bare Cu2O(111), etch step *Cu + *OH + HCl(g) → *Cu-Cl + H2O(g) (HCl turning OH into H2O; once the site has reacted with 1 HCl), 1.24 nm² cell
functional: r²SCAN+rVV10
remark: other bonds change too; the saddle covers only a later part of the step; the surface is metastable, as it has a lower form
ZPE(TS) − ZPE(adsorbed reactant): -0.02 eV
ZPE correction to the transition-state energy relative to the separated reactants: -0.01 eV

diamond (C), Sn-vacancy complex (V_C–Sn_C), charge 0, spin 1, about D3d symmetry, nucleus: Sn with 6 C at 2.09 Å, part of the defect, 2.09 Å from the atom with the most spin
functional: DFT-HSE06
spin density integrated over the atom's Voronoi cell: -0.004 electrons
s-orbital spin population in the atom's PAW sphere: -0.042 electrons
local p-channel spin population (PAW-sphere projection): -0.092 electrons
integrated d spin density inside the atomic PAW sphere: 0.238 electrons
f component of the site's PAW-sphere spin magnetisation: 0.009 electrons

cubic Nb (No. 229), substitutional Rh on the Nb site at the 1/2⟨111⟩ edge dislocation, b = 1/2⟨111⟩, line direction ⟨112⟩, slip plane (110), defect spacing of 8.0 Å along the line
functional: DFT-PBEsol
nearest-neighbor distance of Rh at the dislocation core: 2.51 Å
Löwdin atomic charge of Rh at the dislocation core: 0.20 e
core-centre distance of the minimum-energy site: 0.9 Å
ΔV/V (Voronoi) of its most favorable site in the clean core: -3.1 %

freestanding (011)-oriented ZrO2 thin film 8 cation layers thick, cut from the ferroelectric orthorhombic Pca2_1 phase, polar axis along c, 3 HCl adsorbed on each surface per 38 Å² cell
functional: r²SCAN+rVV10
remark: not checked against measurements; includes the effect of the field from its faces' net charge; it may have no barrier to the lower form; only metastable
surface excess stress per side of the slab, parallel to the 5.27 Å cell axis (negative if compressive): -1.20 N/m
half the slab's total excess 2D stress perpendicular to the 5.27 Å lattice vector (tensile positive): -2.45 N/m
magnitude of the shear component of the excess stress per face along the 5.27 Å axis: 0.44 N/m

thermal ALD of HfN on Hf/N-terminated HfN(100) from HfCpCl3, then H2, then NH3, doses: 10 Pa for 2 s then 100 Pa for 10 s then 100 Pa for 10 s, with 5 s purges
functional: a mean-field microkinetic model on optB88-vdW//rev-vdW-DF2 (worse than guessing on published processes)
remark: this model missed its lab check; the model lacks some of a nitride's states, so a lack of growth may be false; growth from the precursor alone may be false; the model has no sink for the precursor's carbon, so any that stays limits growth; no growth of HfN; that may be false, as this functional puts deposition too far uphill
net GPC (Hf, 100 °C): 0.00 atoms/nm²
net GPC (N, 100 °C): 0.0084 atoms/nm²
net GPC (Hf, 200 °C): 0.00 atoms/nm²
net GPC (N, 200 °C): 0.00 atoms/nm²
net GPC (Hf, 300 °C): 0.00 atoms/nm²
net GPC (N, 300 °C): 0.00 atoms/nm²

ZnO:P (P63mc, [P] = 1.2×10²¹ cm⁻³, 2.78% of Zn sites), neutral dopants in periodic images, cell of undoped host at r2SCAN, Cs, no SOC
functional: TASK on r²SCAN geometries
remark: the same calculation in HSE06 missed its lab check; another form is close in energy, and other methods may prefer it
increase in the optical gap ΔEg,opt (undoped host, rigid bands, equal electron density): 1.281 eV
m*_opt (undoped host, rigid bands, same electron concentration): 0.460 m₀
bare plasma frequency ωp of the pristine host under rigid-band n-type doping to the same carrier density: 1.88 eV

oxidation of the Si-Si bond of cluster-model SiGe, SiF3-Si(GeH3)3, by the HO2⁻ ion in water, 3 extra explicit H2O, [etchant] = 1 M, multistep oxidation pathway
functional: ωB97M-V/SMD//B3LYP-D4
remark: this method missed its lab check
G(reactant complex) − G(separated reactants) at 25 °C: 16.7 kJ/mol
relative Gibbs energy of the intermediate adduct (25 °C, separated reactants taken as zero): -55.2 kJ/mol
ΔG‡ of TS2 for Si–O formation with Si–Si cleavage, O–O cleavage and H transfer at 25 °C, measured from the separated reactants: -16.9 kJ/mol
free energy of the product complex with respect to the isolated reactants at 25 °C: -578.3 kJ/mol

clean InAs(110), reaction NH3(g) → NH2* + H* (dissociative adsorption; NH2 goes to the In atom and H to the As atom) at two bonded surface atoms (bare In and bare As), 1.57 nm² cell
functional: transition-state theory on rev-vdW-DF2//r²SCAN+rVV10
remark: r2SCAN+rVV10 missed its lab check on barriers
decadic logarithm of the rate per available site in 1/s, from the gas phase over the barrier, at 1 Torr and 400 °C: -4.0
decadic logarithm of the rate per available site in 1/s, from the gas phase over the barrier, at 1 Torr and 550 °C: -2.7
decadic logarithm of the rate per available site in 1/s, from the gas phase over the barrier, at 1 Torr and 700 °C: -1.7
lg(k/s⁻¹), adsorbed state → TS, at 400 °C: -0.6
lg(k/s⁻¹), adsorbed state → TS, at 550 °C: 1.9
lg(k/s⁻¹), adsorbed state → TS, at 700 °C: 3.7

HfZrO4 (No. 7), Sc–F defect pair (Sc_Hf–F_O), polar orthorhombic phase, Hf and Zr in alternate (001) planes, charge -1, spin 1/2, on the O site with 2 Hf and 1 Zr at a mean 2.11 Å, about C1 symmetry, nucleus: Zr with 7 O at 2.06 to 2.26 Å, 3.52 Å from the atom with the most spin
functional: DFT-HSE06
remark: hardly checked against measurements for such a metal; much of the isotropic part may be the PAW potential's error; the isotropic part is numerically unsure by about 3 MHz; the orbital term is left out, and may be large; the isotropic part lacks core polarization
smallest-magnitude principal value of the ⁹¹Zr hyperfine tensor: -11.8 MHz
zirconium-91 principal hyperfine coupling (intermediate in magnitude): -14.6 MHz
largest-magnitude principal value of the ⁹¹Zr hyperfine tensor: -15.6 MHz

theta-Al2O3, Mg–Mg defect pair (Mg_Al–Mg_Al), charge 0, spin 1, on the Al site with 6 O at a mean 1.93 Å and the Al site with 6 O at a mean 1.93 Å, about Ci symmetry, nucleus: Al with 6 O at 1.87 to 1.96 Å, 1.96 Å from the atom with the most spin, mean of 2 alike
functional: PBEsol on HSE06 geometries
remark: the isotropic part lacks core polarization
isotropic ²⁷Al HFCC: -5.46 MHz
²⁷Al anisotropic hyperfine constant b (A∥ = a + 2b): 0.25 MHz

Nb2N (P-31m), O migration by the interstitial mechanism, in the fastest direction, within the (001) plane, under 1 bar each of H2O and H2, as if the solution stayed dilute and no compound formed
functional: RPBE + harmonic transition-state theory on rescaled r²SCAN geometries and vibrations
remark: not checked against measurements
log₁₀ of the permeability Φ (atoms m⁻¹ s⁻¹) at 100 °C: -5.6
log₁₀ of the permeability Φ (atoms m⁻¹ s⁻¹) at 400 °C: 5.9
log₁₀ of the permeability Φ (atoms m⁻¹ s⁻¹) at 800 °C: 11.3

Cl-covered GaN(0001) having three Cl atoms for each four uppermost Ga, etch step *GaCl2 + *N + HF(g) + HF(g) → *GaCl2-F + *N-H + HF(g), where F is shared with Ga and Ga (HF splitting its H-F bond over GaCl2 and N, with a second HF as the proton's relay), simulation cell with a 1.05 nm² cross-section parallel to the surface
functional: rev-vdW-DF2//r²SCAN+rVV10
remark: not checked against measurements; other bonds change too; the polar slab has an unscreened field; the product isn't quite the equation's
E_rxn, isolated reactants to isolated products: 0.79 eV
energy of the adsorbed product state with respect to the separated reactants: 0.71 eV

initially bare 4H-SiC(11-20), after adsorbing 7.5 HBr per nm², removal of one surface atom as SiBr(g), 1.07 nm² cell
functional: r²SCAN+rVV10
remark: not checked against measurements; an upper bound
lowest removal energy found among the sites, with any ligands supplied by the surface: 8.28 eV

reaction Ni(Me-amd)2(g) + Si2H6(g) → NiSi2(s) + 2 CH3NC(CH3)NCH2(g) + 4 H2(g), Me-amd: N,N'-dimethylacetamidinate
functional: r²SCAN+rVV10//rev-vdW-DF2
remark: this method missed its lab check, putting depositions too far uphill
ΔE_elec of reaction: 0.59 eV
Gibbs reaction energy at 200 °C, all gases at 1 bar each: -2.13 eV
Gibbs reaction energy at 300 °C, all gases at 1 bar each: -2.60 eV
Gibbs reaction energy at 400 °C, all gases at 1 bar each: -3.08 eV

rutile TiO2 with 2 La for Ti and 1 O vacancy in 8 formula units, lowest arrangement found, (101) film clamped to the lattice of SnO2, space group P1
functional: r²SCAN+rVV10
remark: not checked against measurements; the rutile cell is probably only metastable; the rutile cell is partly reconstructed; for one orientation of the dopants; the film keeps a shear from its dopants' order
εin-plane imposed through the basal lattice constant (tensile strain positive): -4.84 %
in-plane epitaxial strain applied through c (positive for tension): 3.64 %

w-AlN, Pt-on-Al substitution (Pt_Al), spin-polarized, total moment 2 μB at charge state -1 and 1 μB at charge state -2
functional: DD-r²SCAN
remark: such barriers missed their lab check, and real ones can be far lower
Marcus barrier for electron capture in charge state -1: 0.79 eV

MgO (Fm-3m), Cr migration by the interstitial mechanism, path: the lowest for long-range travel, charge +1
functional: DFT-PBEsol
remark: the supercell may bias an open shell's anisotropy; not checked against measurements
lowest principal value of the migration dipole tensor, P_saddle − ⟨P_ground⟩ with the ground state averaged over its orientations (positive when it dilates the lattice): -15.9 eV
middle principal value of the elastic dipole difference between the transition state and the orientational average of the ground state, positive for expansion: 5.5 eV
largest principal value of the saddle-point elastic dipole tensor relative to the orientationally averaged ground-state dipole tensor (positive for lattice expansion): 12.3 eV

In-Ga-Zn oxide (amorphous, 1:3:2 metal atomic ratio), O atom (bonded to 1 In and 2 Ga; to 1 In, 2 Ga and 1 Zn without the defect; 2.08 Å from the defect) at an O vacancy (charge +2; the missing O was bonded to 3 Ga and 1 Zn; nearest metals Ga at 2.1 Å, Ga at 2.3 Å, Ga at 2.3 Å, Zn at 2.4 Å and Ga at 3.0 Å)
functional: DFT-r2SCAN
remark: such values missed their lab check; a learned potential made the glass
C_Q(¹⁷O): 5.47 MHz
ηQ: 0.52

(Li, Zr) co-doped layered hexagonal GaN with 12.5% Li and 25% Zr on the cation sites, layers held flat, unstressed, disorder represented by a single Ga30Zr12Li6N48 quasirandom cell
functional: HSE06 on r²SCAN+rVV10 geometries
remark: not checked against measurements
energy difference from the wurtzite phase, E − E_wurtzite: 146.3 meV per formula unit

β-Si3N4(0001) with 6.0 NH2 and 6.0 NH per nm², reaction Ta-N-H* + AlMe3 → Ta-N-AlMe2* + CH4 (next cycle's ligand exchange; following N-H* + TaCl5 → N-TaCl4* + HCl and then N-TaCl4* + NH3 → N-TaCl3(NH2)* + HCl and then N-TaCl3(NH2)* + NH3 → N-TaCl2(NH2)2* + HCl and then N-TaCl2(NH2)2* + NH3 → N-TaCl(NH2)3* + HCl and then N-TaCl(NH2)3* + NH3 → N-Ta(NH2)4* + HCl; the grafted Ta is bonded to one NH of the surface), 1.50 nm² cell
functional: HSE06-D3(BJ)//r²SCAN+rVV10 with a ωB97M-V cluster correction
remark: not checked against measurements
reactant adsorption energy (negative if bound): -1.74 eV
E(separated products) − E(separated reactants): -2.30 eV
pre-desorption reaction energy E_rxn (vs. separated reactants): -2.40 eV
ΔE for desorption of the volatile product: 0.10 eV

hydroxylated wurtzite ZnO(0001), with 5.6 bridging OH per nm², O atom (bonded to O and 2 Zn of the surface) of adsorbed atomic O, coverage 0.92 per nm²
functional: PBEsol ΔSCF on r²SCAN+rVV10 geometries
remark: the slab has an unscreened polarization field; the slab's own field lowers the top's lines by roughly 0.2 eV against the substrate's; a bond of the surface opens; less sure, as electrons probably drifted into a level that the hole pulls down
binding energy Eb of the oxygen 1s level with respect to the vacuum level of the surface without adsorbates (calibrated to one measured line): 534.87 eV
O 1s core-level shift with respect to the substrate line: 1.34 eV

gas-phase protolysis Pt(CH3)3Cp + N2H4 → Pt(NH2NH)(CH3)3 + CpH
functional: ωB97X-D3(BJ)
activation entropy at 298 K and 1 bar relative to the separated reactants on the singlet surface: -200.6 J/(mol K)
ZPE contribution to ΔH‡ relative to the separated reactants on the singlet surface: -5.4 kJ/mol

pre-reaction complex of the gas-phase protolysis BCl2NH2 + NH3 → BCl(NH2)2 + HCl, singlet state
functional: PW6B95-D3(BJ)//ωB97X-D3(BJ)
remark: not checked against measurements
enthalpy relative to the separated reactants at 298 K: -28.7 kJ/mol

regular Si-O bond near the interface of SiO2-covered Si0.5Ge0.5(001) strained to the Si lattice constant, 0.8 Å into the amorphous SiO2 from interface 1, total charge 0, reaction: among the atoms of Si-O + H2O, a step that breaks O-H and forms Si-O, Si-O and O-H
functional: RPBE
remark: one path at one site in one model; not checked against measurements
IS energy referenced to the separated reactants, neutral site and gas-phase H2O: 0.36 eV
relative energy of the final state (zero: separated neutral site and H2O gas molecule): 1.71 eV

a free-standing (-111) film of 6 cation layers cut from monoclinic (P21/c) Hf0.5Zr0.5O2, Hf and Zr in alternate planes, with 2 H2O taken up on each face, doped with 1 Si for Hf per 44 Å² cell, dopants in the outermost cation layer at the face with the higher vacuum level before doping
functional: r²SCAN+rVV10
remark: not checked against measurements; includes a lasting rearrangement of the host; sensitive to the arrangement of H
average bond-vector distortion on doping, cation layer 1 counted from the higher-vacuum-level face of the undoped film: 0.52 Å
average bond-vector distortion on doping, cation layer 2 counted from the higher-vacuum-level face of the undoped film: 0.06 Å
average bond-vector distortion on doping, cation layer 3 counted from the higher-vacuum-level face of the undoped film: 0.02 Å
average bond-vector distortion on doping, cation layer 4 counted from the higher-vacuum-level face of the undoped film: 0.01 Å
average bond-vector distortion on doping, cation layer 5 counted from the higher-vacuum-level face of the undoped film: 0.01 Å
average bond-vector distortion on doping, cation layer 6 counted from the higher-vacuum-level face of the undoped film: 0.01 Å

bixbyite In2O3, Si–Mo defect pair (Si_In–Mo_In), charge +2, spin 1, on the In site with 6 O at a mean 2.19 Å and the In site with 6 O at a mean 2.19 Å, about C1 symmetry, nucleus: In with 6 O at 2.16 to 2.33 Å, 3.41 Å from the atom with the most spin
functional: PBEsol on HSE06 geometries
remark: the isotropic part lacks core polarization
isotropic hyperfine coupling constant a_iso for ¹¹⁵In: 170 MHz
anisotropic ¹¹⁵In hyperfine interaction constant b (A∥ = a + 2b): 1.26 MHz

hafnon (HfSiO4), Ti–F defect pair (Ti_Hf–F_O), charge 0, spin 1/2, about Cs symmetry, nucleus: Ti with 7 O at 2.01 to 2.33 Å, part of the defect and with the most spin
functional: DFT-HSE06
remark: transition-metal guests' couplings missed their lab check; much of the isotropic part may be the PAW potential's error; the orbital term is left out, and may be large
smallest-magnitude principal value of the ⁴⁷Ti hyperfine tensor: 15.7 MHz
⁴⁷Ti principal hyperfine coupling constant (intermediate in magnitude): 43.2 MHz
largest-magnitude principal value of the ⁴⁷Ti hyperfine tensor: 79.9 MHz
core correction A1c to the isotropic ⁴⁷Ti HFCC: 63.7 MHz

monoclinic Ga2O3, vacancy–Sn defect pair (V_Ga–Sn_Ga), net charge -1, spin state S = 1/2, lattice sites: Ga (4 × O, d_avg = 1.84 Å) and Ga (4 × O, d_avg = 1.84 Å), symmetry ~Cs
functional: r²SCAN on HSE06 geometries
remark: this charge is never the stable one
spin population summed over all Ga atoms: -0.02 electrons
spin population summed over all O atoms: 1.02 electrons
spin population summed over all Sn atoms: 0.00 electrons

Pca2_1-phase Hf0.5Zr0.5O2(001) slab between two ZrN(001) contacts held at the same potential, 8 cation planes thick, ordered alloy, rock-salt ZrN strained to fit the film, abrupt single-domain model, polarization counted from cubic fluorite, polarized from bottom to top, with one O moved from the film's outermost layer into the electrode at the top interface, one per 53 Å², neutral cell, planes counted from the interface that the polarization points away from
functional: r²SCAN+rVV10
remark: not checked against measurements
Bader charge averaged over the cations in cation plane 1: 2.61 e
Bader charge averaged over the cations in cation plane 2: 2.66 e
Bader charge averaged over the cations in cation plane 3: 2.67 e
Bader charge averaged over the cations in cation plane 4: 2.67 e
Bader charge averaged over the cations in cation plane 5: 2.67 e
Bader charge averaged over the cations in cation plane 6: 2.67 e

otherwise H-terminated Si(111), reaction Si3H8(g) → Si2H5* + SiH3* (dissociative adsorption) at two neighbouring top atoms (bare Si and bare Si), cell cross-section 1.15 nm² parallel to the surface
functional: RPBE//r²SCAN+rVV10
remark: r2SCAN+rVV10 missed its lab check on barriers; a lower path may exist
activation energy from the adsorbed state: 0.70 eV
transition-state energy relative to the separated reactants: 0.86 eV
ΔE‡_rev: 2.79 eV
energetic span of the reaction path (largest rise from any state to a later one): 0.86 eV

A-La2O3, N-on-O substitution (N_O), total magnetic moment 0 μB for q = +7 and 1 μB for q = +6, metastable configuration at q = +6
functional: DD-r²SCAN
remark: it has rearranged away from the named sites; one charge is never the lowest (negative U); an unsure charge correction; the host also self-traps holes; such values missed their lab check
classical (Franck-Condon) emission energy for radiative hole capture at charge +6: 2.90 eV
vertical photoionization energy for hole emission from charge state +7: 5.31 eV

tetragonal NbAl3 (No. 139), interstitial S (S_i) diffusion, approximately isotropic, value for the fastest direction, H2S and H2 at 1 bar each, hypothetical dilute solid solution with no compound phases
functional: RPBE + harmonic transition-state theory on rescaled r²SCAN geometries and vibrations
remark: not checked against measurements; reaching this path from the most stable site may cost more
log₁₀ of the permeability Φ (atoms m⁻¹ s⁻¹) at 100 °C: -47.6
log₁₀ of the permeability Φ (atoms m⁻¹ s⁻¹) at 400 °C: -17.5
log₁₀ of the permeability Φ (atoms m⁻¹ s⁻¹) at 800 °C: -3.3